DFT results

Crystal; Space group; System; Functional; Density of electronic states g(E) within roughly 0.4 eV on either side of the Fermi level [states/eV per atom]
BaSr2Pd; Cmcm; point defect Hf_Sr, 1 of 12 replaced; r²SCAN; 0.863